Computed values

Compound  Symmetry  Functional  Remark  Result
CuSn2As3  Cc  MACE-MPA-0 (machine-learned potential)  -  modulus of rigidity (Hill average) 16.33 GPa; polycrystalline Young's modulus (Hill) 44.31 GPa; Poisson's ratio (Voigt–Reuss–Hill average) 0.356; aggregate compressional wave velocity VP 3.637 km s⁻¹; transverse wave speed cT in a polycrystalline solid 1.718 km s⁻¹; θD from elastic constants 193.6 K
orthorhombic ZnVO3  Cmcm  PET-OMat-S (machine-learned potential)  -  modulus of rigidity (Hill average) 27.48 GPa; polycrystalline Young's modulus (Hill) 76.48 GPa; Poisson's ratio (Voigt–Reuss–Hill average) 0.392; aggregate compressional wave velocity VP 6.428 km s⁻¹; transverse wave speed cT in a polycrystalline solid 2.714 km s⁻¹; θD from elastic constants 373.6 K
orthorhombic SrCaGeO4  Cmcm  MACE-MPA-0 (machine-learned potential)  -  modulus of rigidity (Hill average) 75.26 GPa; polycrystalline Young's modulus (Hill) 189.2 GPa; maximum zone-centre vibrational frequency of the computational cell 741.6 cm⁻¹; energy of mixing ΔE_mix (reference states: Ca2GeO4 and Sr2GeO4, both in space group I4/mmm) 14.86 meV/atom; Poisson's ratio (Voigt–Reuss–Hill average) 0.257; aggregate compressional wave velocity VP 6.854 km s⁻¹
tetragonal MoCr4  I4/m  MACE-MPA-0 (machine-learned potential)  -  modulus of rigidity (Hill average) 106.2 GPa; polycrystalline Young's modulus (Hill) 279.0 GPa; C11 403.0 GPa; C12 189.0 GPa; C13 148.1 GPa; C33 469.6 GPa
monoclinic MgAl2Se3S  Cm  DFT (PBEsol)  -  modulus of rigidity (Hill average) 18.48 GPa; polycrystalline Young's modulus (Hill) 48.02 GPa; maximum zone-centre vibrational frequency of the computational cell 437.1 cm⁻¹; energy of mixing ΔE_mix (reference states: MgAl2Se4 and MgAl2S4, both in space group I-42m) 3.884 meV/atom; Poisson's ratio (Voigt–Reuss–Hill average) 0.300; aggregate compressional wave velocity VP 4.330 km s⁻¹
triclinic GeCr2VSeS5  P1  MACE-MPA-0 (machine-learned potential)  -  modulus of rigidity (Hill average) 34.65 GPa; polycrystalline Young's modulus (Hill) 88.76 GPa; maximum zone-centre vibrational frequency of the computational cell 283.9 cm⁻¹; energy of mixing ΔE_mix (reference states: GeCr2VSe6 and GeCr2VS6, both in space group R3) 10.20 meV/atom; Poisson's ratio (Voigt–Reuss–Hill average) 0.281; aggregate compressional wave velocity VP 5.191 km s⁻¹
Sr2IrPtSn4  Amm2  SevenNet-l3i5 (machine-learned potential)  -  modulus of rigidity (Hill average) 15.39 GPa; polycrystalline Young's modulus (Hill) 42.10 GPa; Poisson's ratio (Voigt–Reuss–Hill average) 0.367; aggregate compressional wave velocity VP 2.939 km s⁻¹; transverse wave speed cT in a polycrystalline solid 1.346 km s⁻¹; θD from elastic constants 153.7 K
orthorhombic Hg3Zn2Te5  Imm2  DFT (PBEsol)  -  modulus of rigidity (Hill average) 17.38 GPa; polycrystalline Young's modulus (Hill) 46.19 GPa; Poisson's ratio (Voigt–Reuss–Hill average) 0.328; aggregate compressional wave velocity VP 3.076 km s⁻¹; transverse wave speed cT in a polycrystalline solid 1.555 km s⁻¹; θD from elastic constants 164.1 K
tetragonal Ta5W4Al  P4/mmm  EAM (force field)  -  modulus of rigidity (Hill average) 83.27 GPa; polycrystalline Young's modulus (Hill) 219.7 GPa; C11 293.1 GPa; C12 159.2 GPa; C13 161.2 GPa; C33 272.7 GPa
monoclinic Ga2SeTe2  Cm  DFT (PBEsol)  -  modulus of rigidity (Hill average) 17.77 GPa; polycrystalline Young's modulus (Hill) 43.80 GPa; Poisson's ratio (Voigt–Reuss–Hill average) 0.233; aggregate compressional wave velocity VP 3.058 km s⁻¹; transverse wave speed cT in a polycrystalline solid 1.806 km s⁻¹; θD from elastic constants 194.2 K
MgS  F-43m  hybrid DFT (HSE06)  -  modulus of rigidity (Hill average) 21.10 GPa; polycrystalline Young's modulus (Hill) 56.61 GPa; C11 74.81 GPa; C12 51.81 GPa; C44 31.66 GPa; Poisson's ratio (Voigt–Reuss–Hill average) 0.341
monoclinic Fe2Pt2Ni5  C2/m  EAM (force field)  -  modulus of rigidity (Hill average) 54.15 GPa; polycrystalline Young's modulus (Hill) 146.8 GPa; Poisson's ratio (Voigt–Reuss–Hill average) 0.356; aggregate compressional wave velocity VP 4.371 km s⁻¹; transverse wave speed cT in a polycrystalline solid 2.067 km s⁻¹; θD from elastic constants 306.1 K
orthorhombic La4PdPt3P2As2O4  Fmm2  MACE-MPA-0 (machine-learned potential)  -  modulus of rigidity (Hill average) 33.36 GPa; polycrystalline Young's modulus (Hill) 88.97 GPa; maximum zone-centre vibrational frequency of the computational cell 494.2 cm⁻¹; Poisson's ratio (Voigt–Reuss–Hill average) 0.334; aggregate compressional wave velocity VP 3.899 km s⁻¹; transverse wave speed cT in a polycrystalline solid 1.948 km s⁻¹
Ag2GeS3  Cc  DFT (PBEsol)  -  modulus of rigidity (Hill average) 16.62 GPa; polycrystalline Young's modulus (Hill) 45.76 GPa; Poisson's ratio (Voigt–Reuss–Hill average) 0.377; aggregate compressional wave velocity VP 4.122 km s⁻¹; transverse wave speed cT in a polycrystalline solid 1.833 km s⁻¹
orthorhombic HfTaNb6  Amm2  PET-OMat-S (machine-learned potential)  -  modulus of rigidity (Hill average) 21.12 GPa; polycrystalline Young's modulus (Hill) 60.60 GPa; Poisson's ratio (Voigt–Reuss–Hill average) 0.434
tetragonal Co2ZnAl3  P4/mmm  SevenNet-0 (machine-learned potential)  doubtful: it relaxed to a cell whose proportions differ from the given one's by over 8%  modulus of rigidity (Hill average) 33.02 GPa; polycrystalline Young's modulus (Hill) 91.12 GPa; C11 218.0 GPa; C12 128.6 GPa; C13 101.7 GPa; C33 120.9 GPa
tetragonal In2SbP  P-4m2  DFT (LDA)  -  modulus of rigidity (Hill average) 25.72 GPa; polycrystalline Young's modulus (Hill) 66.96 GPa; Poisson's ratio (Voigt–Reuss–Hill average) 0.302; aggregate compressional wave velocity VP 4.076 km s⁻¹; transverse wave speed cT in a polycrystalline solid 2.172 km s⁻¹; θD from elastic constants 234.8 K
YInN2  Pmmm  DFT (r2SCAN)  -  modulus of rigidity (Hill average) 101.3 GPa; polycrystalline Young's modulus (Hill) 254.5 GPa; Poisson's ratio (Voigt–Reuss–Hill average) 0.256; aggregate compressional wave velocity VP 6.626 km s⁻¹; transverse wave speed cT in a polycrystalline solid 3.794 km s⁻¹; θD from elastic constants 524.8 K
orthorhombic Ba2SeTe  Pmmn  PET-OMAD-S (machine-learned potential)  -  modulus of rigidity (Hill average) 18.09 GPa; polycrystalline Young's modulus (Hill) 46.06 GPa; Poisson's ratio (Voigt–Reuss–Hill average) 0.273; aggregate compressional wave velocity VP 3.343 km s⁻¹; transverse wave speed cT in a polycrystalline solid 1.869 km s⁻¹; θD from elastic constants 183.3 K
orthorhombic Fe2GeO5  Cmcm  SevenNet-l3i5 (machine-learned potential)  -  modulus of rigidity (Hill average) 65.82 GPa; polycrystalline Young's modulus (Hill) 173.6 GPa; Poisson's ratio (Voigt–Reuss–Hill average) 0.319; aggregate compressional wave velocity VP 7.207 km s⁻¹; transverse wave speed cT in a polycrystalline solid 3.718 km s⁻¹; θD from elastic constants 548.7 K
rhombohedral Ca3LaAl8  R3m  MACE-MPA-0 (machine-learned potential)  -  modulus of rigidity (Hill average) 41.35 GPa; polycrystalline Young's modulus (Hill) 100.8 GPa; C11 113.6 GPa; C12 31.66 GPa; C13 32.41 GPa; C33 116.0 GPa
monoclinic La2ScTiO6  P2_1/c  MACE-MPA-0 (machine-learned potential)  -  modulus of rigidity (Hill average) 62.67 GPa; polycrystalline Young's modulus (Hill) 165.3 GPa; Poisson's ratio (Voigt–Reuss–Hill average) 0.319; aggregate compressional wave velocity VP 6.279 km s⁻¹; transverse wave speed cT in a polycrystalline solid 3.237 km s⁻¹; θD from elastic constants 459.5 K
monoclinic Li2BaCaBi2  C2/m  DFT (PBEsol)  -  modulus of rigidity (Hill average) 26.37 GPa; polycrystalline Young's modulus (Hill) 62.33 GPa; Poisson's ratio (Voigt–Reuss–Hill average) 0.182; aggregate compressional wave velocity VP 3.380 km s⁻¹; transverse wave speed cT in a polycrystalline solid 2.108 km s⁻¹; θD from elastic constants 226.6 K
Sr3Cu2Sn4  C2/m  PET-MAD-S 1.6 (machine-learned potential)  -  modulus of rigidity (Hill average) 27.35 GPa; polycrystalline Young's modulus (Hill) 67.43 GPa; Poisson's ratio (Voigt–Reuss–Hill average) 0.233; aggregate compressional wave velocity VP 3.750 km s⁻¹; transverse wave speed cT in a polycrystalline solid 2.213 km s⁻¹; θD from elastic constants 238.8 K
Au4In2SnSb  I4/mmm  MACE-MPA-0 (machine-learned potential)  -  modulus of rigidity (Hill average) 10.13 GPa; polycrystalline Young's modulus (Hill) 28.75 GPa; C11 107.6 GPa; C12 34.91 GPa; C13 34.04 GPa; C33 110.7 GPa
monoclinic Ga4AlAsSb4  Cm  PET-OMat-S+D3(BJ) (machine-learned potential)  -  modulus of rigidity (Hill average) 30.75 GPa; polycrystalline Young's modulus (Hill) 77.36 GPa; Poisson's ratio (Voigt–Reuss–Hill average) 0.258; Vickers hardness (empirical model) 4.643 GPa; aggregate compressional wave velocity VP 4.248 km s⁻¹; transverse wave speed cT in a polycrystalline solid 2.427 km s⁻¹
rhombohedral InGa3AsSb3  R3m  PET-OMat-S (machine-learned potential)  -  modulus of rigidity (Hill average) 23.97 GPa; polycrystalline Young's modulus (Hill) 60.68 GPa; C11 76.87 GPa; C12 27.45 GPa; C13 22.48 GPa; C33 90.36 GPa
Ca2H3Br  P-3m1  PET-OMat-S (machine-learned potential)  -  modulus of rigidity (Hill average) 26.40 GPa; polycrystalline Young's modulus (Hill) 65.37 GPa; Poisson's ratio (Voigt–Reuss–Hill average) 0.238; aggregate compressional wave velocity VP 5.095 km s⁻¹; transverse wave speed cT in a polycrystalline solid 2.987 km s⁻¹; θD from elastic constants 397.5 K
monoclinic W3Se4STe  Cm  PET-OMat-S+D3(BJ) (machine-learned potential)  -  modulus of rigidity (Hill average) 33.36 GPa; polycrystalline Young's modulus (Hill) 83.54 GPa; maximum zone-centre vibrational frequency of the computational cell 388.9 cm⁻¹; energy of mixing ΔE_mix (reference states: W3Se5Te and W3S5Te, both in space group Cm) -2.472 meV/atom; Poisson's ratio (Voigt–Reuss–Hill average) 0.252
orthorhombic AgCu2GaS4  Pmn2_1  SevenNet-0 (machine-learned potential)  -  modulus of rigidity (Hill average) 15.50 GPa; polycrystalline Young's modulus (Hill) 43.26 GPa; Poisson's ratio (Voigt–Reuss–Hill average) 0.395; aggregate compressional wave velocity VP 4.435 km s⁻¹; transverse wave speed cT in a polycrystalline solid 1.847 km s⁻¹; θD from elastic constants 230.0 K
hexagonal Sc2Co3Ge  P6_3/mmc  SevenNet-0 (machine-learned potential)  -  modulus of rigidity (Hill average) 45.36 GPa; polycrystalline Young's modulus (Hill) 121.5 GPa; C11 189.4 GPa; C12 91.47 GPa; C13 93.85 GPa; C33 201.9 GPa
monoclinic Hf3ZrNi4Ga2BiSb  C2  PET-OMat-S (machine-learned potential)  -  modulus of rigidity (Hill average) 71.98 GPa; polycrystalline Young's modulus (Hill) 180.5 GPa; maximum zone-centre vibrational frequency of the computational cell 251.6 cm⁻¹; energy of mixing ΔE_mix (reference states: Hf3ZrNi4Ga2Sb2 and Hf3ZrNi4Ga2Bi2, both in space group C2) 2.959 meV/atom; Poisson's ratio (Voigt–Reuss–Hill average) 0.254; aggregate compressional wave velocity VP 4.662 km s⁻¹